TiSi (#62), Cr diffusing by the vacancy mechanism, replacing titanium, paired with a titanium vacancy, axes b < c < a, rich limits from the pure elements or spontaneous vacancy formation, competing compounds not considered | PBEsol on r2SCAN geometries (remark: the same calculation in r2SCAN missed its lab check; diffusion in real samples may be far faster) | activation energy of diffusion with equilibrium vacancies, Ti-rich: 6.38 eV | activation energy of diffusion with equilibrium vacancies, Si-rich: 4.67 eV
RuAl (#221), vanadium diffusing by the vacancy mechanism, initial V substitution on the Ru sublattice with an Ru vacancy, most stable pair places V on an Al site, chemical-potential bounds set by the pure elements or zero vacancy formation energy, no other compounds considered | optB86b-vdW on r2SCAN geometries (remark: the same calculation in r2SCAN missed its lab check; an upper bound; diffusion in real samples may be far faster) | activation energy of diffusion with equilibrium vacancies, Ru-rich: 3.26 eV | activation energy of diffusion with equilibrium vacancies, Al-rich: 2.00 eV
Ru₂Al₃ (#139), Be diffusing by the vacancy mechanism, Ru-substitutional, in a pair with V_Ru, rich limits at Δμ_i = 0 or zero vacancy formation energy, whichever is reached first, without other compounds | r2SCAN meta-GGA (remark: this method missed its lab check; diffusion in real samples may be far faster) | activation energy of diffusion with equilibrium vacancies, Ru-rich: 5.50 eV | activation energy of diffusion with equilibrium vacancies, Al-rich: 3.59 eV
VN (P-6m2), Be migration by the vacancy mechanism, on V's site, paired with a vacancy of V, rich limits set by the pure elements or spontaneous vacancies, ignoring other compounds | RPBE on r2SCAN geometries (remark: the same calculation in r2SCAN missed its lab check; a structure wasn't relaxed in its final electronic state; diffusion in real samples may be far faster) | activation energy of diffusion with equilibrium vacancies, V-rich: 5.36 eV | activation energy of diffusion with equilibrium vacancies, N-rich: 3.41 eV
CuAl2 (I4/mcm), Cd migration by the vacancy mechanism, on Al's site, paired with a vacancy of Al, rich limits set by the pure elements or spontaneous vacancies, ignoring other compounds | optB86b-vdW on r2SCAN geometries (remark: the same calculation in r2SCAN missed its lab check; an upper bound; diffusion in real samples may be far faster) | activation energy of diffusion with equilibrium vacancies, Cu-rich: 1.57 eV | activation energy of diffusion with equilibrium vacancies, Al-rich: 1.81 eV
ZrSi₂ (#63), Cd diffusing by the vacancy mechanism, Si-site substitution with a V_Si partner, c < a < b setting, rich conditions bounded by elemental references or zero vacancy formation energy, other phases neglected | r2SCAN meta-GGA (remark: this method missed its lab check; diffusion in real samples may be far faster) | activation energy of diffusion with equilibrium vacancies, Zr-rich: 1.42 eV | activation energy of diffusion with equilibrium vacancies, Si-rich: 2.21 eV
ZrN (#225), Mg diffusing by the vacancy mechanism, Zr-substitutional, in a pair with V_Zr, rich limits at Δμ_i = 0 or zero vacancy formation energy, whichever is reached first, without other compounds | r2SCAN meta-GGA (remark: this method missed its lab check; diffusion in real samples may be far faster) | activation energy of diffusion with equilibrium vacancies, Zr-rich: 6.31 eV | activation energy of diffusion with equilibrium vacancies, N-rich: 4.09 eV
TiAl3 (I4/mmm), Rh migration by the vacancy mechanism, starting from Rh on Al's site and a vacancy of Al, whose lowest pair has Rh moved to Ti's site, rich limits set by the pure elements or spontaneous vacancies, ignoring other compounds | r2SCAN meta-GGA (remark: this method missed its lab check; diffusion in real samples may be far faster) | activation energy of diffusion with equilibrium vacancies, Ti-rich: 2.90 eV | activation energy of diffusion with equilibrium vacancies, Al-rich: 3.48 eV
Ti₃SiC₂ (#194), Ir diffusing by the vacancy mechanism, substituting for Si, as a complex with a vacant Si site | PBEsol on r2SCAN geometries (remark: the same calculation in r2SCAN missed its lab check; diffusion in real samples may be far faster) | activation energy of diffusion with equilibrium vacancies, referenced to bulk Si: 3.14 eV
RuSi (#221), Nb diffusing by the vacancy mechanism, Ru-substitutional, in a pair with V_Ru, rich limits at Δμ_i = 0 or zero vacancy formation energy, whichever is reached first, without other compounds | RPBE on r2SCAN geometries (remark: the same calculation in r2SCAN missed its lab check; may not be converged with the cell's size; an upper bound; diffusion in real samples may be far faster) | activation energy of diffusion with equilibrium vacancies, Ru-rich: 4.21 eV | activation energy of diffusion with equilibrium vacancies, Si-rich: 3.74 eV
OsAl (#221), Rh diffusing by the vacancy mechanism, Os-substitutional, in a pair with V_Os, rich limits at Δμ_i = 0 or zero vacancy formation energy, whichever is reached first, without other compounds | PBEsol on r2SCAN geometries (remark: the same calculation in r2SCAN missed its lab check; diffusion in real samples may be far faster) | activation energy of diffusion with equilibrium vacancies, Os-rich: 4.38 eV | activation energy of diffusion with equilibrium vacancies, Al-rich: 3.67 eV
Ta2AlC (P63/mmc), Sc migration by the vacancy mechanism, starting from Sc on Al's site and a vacancy of Al, whose lowest pair has Sc moved to Ta's site | PBEsol on r2SCAN geometries (remark: the same calculation in r2SCAN missed its lab check; diffusion in real samples may be far faster) | activation energy of diffusion with equilibrium vacancies, referenced to bulk Al: 4.01 eV
Ti₂CN (#141), In diffusing by the vacancy mechanism, alloy with ordered site occupancy, diffusing atom at a Ti lattice site, forming a pair with a missing Ti atom | r2SCAN meta-GGA (remark: this method missed its lab check; diffusion in real samples may be far faster) | activation energy of diffusion with equilibrium vacancies, referenced to bulk Ti: 9.77 eV
MoP (#187), Rh diffusing by the vacancy mechanism, Mo-substitutional, in a pair with V_Mo, rich limits at Δμ_i = 0 or zero vacancy formation energy, whichever is reached first, without other compounds | PBEsol on r2SCAN geometries (remark: the same calculation in r2SCAN missed its lab check; diffusion in real samples may be far faster) | activation energy of diffusion with equilibrium vacancies, Mo-rich: 6.14 eV | activation energy of diffusion with equilibrium vacancies, P-rich: 4.62 eV
Os (#194), Ta diffusing by the vacancy mechanism, substituting for Os, as a complex with a vacant Os site | PBEsol on r2SCAN geometries (remark: the same calculation in r2SCAN missed its lab check on differences between solutes) | diffusion activation energy at the equilibrium vacancy concentration: 6.56 eV | Q at fixed vacancy concentration: 3.08 eV